formula; symmetry; system; method; DOS within ~0.4 eV of E_F [states/eV per atom]; total energy per atom referenced to zero strain [meV per atom]; half-trace of the in-plane stress tensor (compression negative) [GPa]
trigonal Hf3Zr2VN6; P3m1; biaxially strained by +2% in the (0001) plane; hybrid DFT (HSE06); 0.294; 16.48; 11.52